First-principles data

Crystal; Symmetry; Case; Method; Remark; Isotropic ²⁹Si hyperfine coupling a [MHz]; Axial ²⁹Si hyperfine coupling b (A∥ = a + 2b) [MHz]
4H-SiC; P63mc; vanadium (V, which isn't a vacancy) on Si's site next to a vacancy of C, 4H polytype, charge +2, spin 1/2, on the hexagonal site of C and the quasi-cubic site of Si, about Cs symmetry, nucleus: Si with 3 C at 1.84 to 1.86 Å, 2.94 Å from the atom with the most spin; DD-PBE0 on HSE06 geometries; the isotropic part lacks core polarization; 14.2; 0.85